Task: estimate the r²SCAN result for NiAgF$_{4}$ (space group #65).
Answer: spin polarization around the Fermi energy 91.13 % and maximum local spin moment 1.430 μB

Task: estimate the PET-OMat-S (machine-learned potential) result for Hg$_{3}$TeSe$_{2}$ (space group #36).
Answer: mean atomic volume 33 Å^3/atom

Q: What does GGA-PBEsol give for Sr2AuGa (space group Amm2)?
A: The incompressibility is 35 GPa.

Task: estimate the HSE result for Na$_{2}$TeF$_{6}$ (space group #162) (ordered P$\bar{3}$1m structure with 33% unlike-atom pairs).
Answer: strong-absorption onset (α = 10 μm⁻¹) 3.623 eV, reflectance R at λ = 589 nm 9.706 %, real part of the complex refractive index at 589 nm 1.905, extinction coefficient k at 589 nm 0.000, real part of the complex refractive index at 193 nm 2.361 and extinction coefficient k at 193 nm 0.248